Computed values

HSE06 hybrid DFT predicts that Ni-site Pb (site 2 of 2) in tetragonal lanthanum nickel oxide La₄Ni₃O₈ in I4/mmm, tetragonal (on 1 of 6 sublattice sites) has a total spin moment ms of the cell of 4 μ_B and a highest spin magnetic moment among all atomic sites of 0.908 μ_B.

optB88-vdW gives monoclinic Ca₃Zn₂Ga₉ intermetallic in C2/m, monoclinic a density of electronic states g(E) within roughly 0.4 eV on either side of the Fermi level of 0.333 states/eV per atom.